According to rev-vdW-DF2, the band of the bend of OH bonded to Si (the higher in wavenumber of 2 such; one mode per cell) at the reacting site before the step O-Ru(EtCp)* + N2H4 → O-Ru(NHNH2)* + EtCpH (earlier: Ru(EtCp)(dmpd) binds at O-H and loses dmpd as Hdmpd; dmpd = 2,4-dimethylpentadienyl) on hydroxylated (101) face of α-cristobalite SiO₂ with 4.9 OH nm⁻² present as single silanols (1.6 nm² cell) (remark: not checked against measurements) has a per-cell infrared absorption intensity for light polarized normal to the surface of 28 km/mol.
According to collision theory for hard spheres 5 Å across, the insertion IrCl₃(g) + SiCl₂(g) → Ir(SiCl₃)Cl₂(g) (remark: not checked against measurements; no saddle was found, and the real rate may be far lower; may be far slower at low pressure) has a log10 of an upper limit on the rate constant (cm³ molecule⁻¹ s⁻¹) at 100 °C in the high-pressure limit of -9.6, a log10 of an upper limit on the rate constant (cm³ molecule⁻¹ s⁻¹) at 200 °C in the high-pressure limit of -9.5, a log10 of an upper limit on the rate constant (cm³ molecule⁻¹ s⁻¹) at 300 °C in the high-pressure limit of -9.5 and a log10 of an upper limit on the rate constant (cm³ molecule⁻¹ s⁻¹) at 400 °C in the high-pressure limit of -9.5.
At the optB88-vdW on rev-vdW-DF2 geometries level, an ordered monolayer of the amine C10H6F17N (R-NH2 → RNH2*, R = 1H,1H,2H,2H-perfluorodecyl) on bare Pd(111) (3.05 molecules per nm², 1 per cell) (remark: this kind of calculation missed its lab check; r2SCAN+rVV10's magnetism here may be an artefact; such changes were mostly too negative; noisy by about 0.05 eV) shows a work function shift relative to the uncoated surface of -0.98 eV.
At the r2SCAN+rVV10 level, a W atom (in F5W; bonded to 5 F, and to O of the surface) of reacted WF6 (split into F5OW (with O from the slab, with no bond to the surface) and F (on Mg)) on hydroxylated MgO(111) substrate with 13.1 × 10¹⁴ bridging OH groups/cm² (coverage 1.09 per nm²) (remark: other products may be lower) shows a W-F bond length (min) of 1.85 Å, a longest W–F bond length of 1.93 Å, a distance from adsorbate W to the bonded surface O atom of 1.73 Å and a height along the surface normal, measured from the adsorbate-free slab's topmost heavy atom of 3.2 Å.
According to PBE0-D3(BJ)/SMD//B3LYP-D4, the aqueous cleavage of the Si-O bond of SiF3-OSi(OH)3 (a cluster model of SiO2) by acetic acid (3 further explicit waters, etchant at 1 mol/L, associative path) (remark: this method missed its lab check) has a ΔG(separated reactants → reactant complex) at 25 °C of 11.1 kJ mol⁻¹, a ΔG‡(TS1) vs. separated reactants (Si–O formation, 25 °C) of 21.5 kJ mol⁻¹, a G_rel of the 1st intermediate (adduct, T = 25 °C, referenced to separated reactants) of 17.1 kJ mol⁻¹, a ΔG of TS2 vs. separated reactants (Si–O formation, 25 °C) of 47.0 kJ mol⁻¹, a free energy of intermediate 2 (an adduct) with respect to the isolated reactants at 25 °C of 25.6 kJ mol⁻¹ and a ΔG(isolated reactants → TS3) at 25 °C with Si-O bond breaking and H transfer in TS3 of 53.8 kJ mol⁻¹.
At the HSE06 ΔSCF on r2SCAN+rVV10 geometries level, a Si atom (in Cl5Si2; bonded to 2 Cl and Si, and to O of the surface) of the adsorbed product of the step O-H* + Si2Cl6 → O-Si(SiCl3)Cl2* + HCl (SiCl3 = trichlorosilyl) on hydroxylated wurtzite ZnO(10-10) (OH_t 3.0 nm⁻², OH_br 3.0 nm⁻², H₂O 3.0 nm⁻²) (coverage 0.75 per nm²) (remark: its lab check passed, but had no case like this; the product may have lower forms) shows a Si 2p3/2 BE (vs. E_vac of the adsorbate-free surface, one-point calibration to experiment) of 107.20 eV.
According to ωB97M-V/SMD//B3LYP-D4, aqueous-phase scission of the tantalum–oxygen bond in TaO(OH)₂-OTaO(OH)₂ (a molecular model for Ta₂O₅) by the F⁻ ion (no further explicit waters, etchant at 1 mol/L, a path on which the metal first binds the new group) (remark: this method missed its lab check; the metal has fewer neighbors than in many solids, so may react far more easily than its film; the metal may hold too few waters; with so few waters the barrier may be far off; ωB97M-V's barriers on metals are below measured ones; forms with a further bridge, which can be much lower, were left out) has a gas-phase electronic energy component of the Gibbs free energy of activation at 25 °C of 80.6 kJ mol⁻¹, a ΔΔG‡_solv (continuum model, 25 °C) of 2.4 kJ mol⁻¹, a contribution of the zero-point energy change to the free energy of activation at 25 °C of -1.4 kJ mol⁻¹, a thermal enthalpy contribution to the Gibbs free energy of activation at 25 °C of -2.7 kJ mol⁻¹ and an activation entropy term −TΔS‡ at 25 °C of 4.0 kJ mol⁻¹.
According to HSE06, Ni2AuSn4 (space group R-3m) (remark: not checked against measurements) has a ballistic conductance per unit area across the (0001) plane of 0.434 ×10¹⁵ S/m², a ballistic conductance per unit area across the (10-10) plane of 0.687 ×10¹⁵ S/m², a ballistic conductance per unit area across the (11-20) plane of 0.663 ×10¹⁵ S/m², a ballistic conductance per unit area across the (10-11) plane of 0.686 ×10¹⁵ S/m² and an orientation-averaged ballistic conductance per unit area of 0.592 ×10¹⁵ S/m².